Computed values

4H-SiC, Ru-on-Si substitution (RuSi), 4H phase, S = 1/2 center at the Si h site, net charge -1 e, local symmetry close to Cs by PBEsol on HSE06 geometries => total spin population on the C atoms 0.36 electrons, total spin population on the Ru atoms 0.34 electrons, total spin population on the Si atoms 0.30 electrons
GaAs, Na-on-Ga substitution (NaGa), spin state with total moment 1 μB for defect charge -1 and 0 μB for defect charge -2 by HSE => mass-weighted lattice relaxation ΔQ between the -1 and -2 charge states 5.18 amu^½ Å, largest shift in atomic position between the relaxed -1 and -2 charge states 0.45 angstrom
an extra Co atom in amorphous Y2Si2O7, charge +3, mean over cells' lowest sites by r²SCAN (remark: a learned potential made the glass) => net atomic charge of Co from Bader analysis 1.56 e, net magnetic moment (spin) 3 μ_B
amorphous La2O3, reaction La-O + H2O → La-OH + H-O of one molecule with one La-O bond, at one 2.34 Å bond picked as typical, with the attacked La bonded to 7 O, and the leaving O to 4 La at angles of 96°, 102° and 102° to the bond by PBE0-D3(BJ) on r²SCAN+rVV10 geometries (remark: barely checked against measurements; a learned potential made the glass; other bonds change too; probably about 0.2 eV too low, to judge by coupled cluster on molecules; the search is unsure in glasses with a metal; next to no barrier is left with zero-point energy; the attacked bond doesn't fully break) => barrier height from the molecule's lowest-energy configuration adjacent to the bond -0.02 eV
amorphous In-Ga-Zn oxide (In:Ga:Zn = 1:3:6), O atom (bonded to 1 Ga and 2 Zn at 1.85 to 1.92 Å) (the lower in coupling of 2 such), defect-free, quenched sample 6 by HSE06 on r²SCAN geometries (remark: such values missed their lab check; a learned potential made the glass) => C_Q (e²qQ/h) of ¹⁷O 5.50 MHz
HfO2 (Pca21), W on Hf's site, charge -3, spin 1/2, about C1 symmetry, nucleus: Hf with 7 O at 2.04 to 2.51 Å, 2.94 Å from the atom with the most spin by PBEsol on HSE06 geometries (remark: the electron may be partly the host's own) => ∫(ρ↑ − ρ↓) dV over the atom's Voronoi cell -0.005 electrons
AlN, Pt-on-Al substitution (PtAl), charge -2, spin 1/2, about C1 symmetry, nucleus: Al with 4 N at 1.88 to 1.89 Å, 5.08 Å from the atom with the most spin by HSE => quadrupole coupling constant C_Q(²⁷Al) 0.21 MHz, ∫(ρ↑ − ρ↓) dV over the atom's Voronoi cell 0.003 electrons, net s-electron spin within the atom's projector augmented-wave sphere 0.001 electrons, p-orbital spin population in the atom's PAW sphere 0.002 electrons
F diffusion along the Σ5(210)[001] STGB in fcc Ir by GGA-PBEsol (remark: the same calculation in r2SCAN missed its lab check) => ΔE_seg (reference: most stable solute site in bulk Ir, negative = segregation favored) -1.43 eV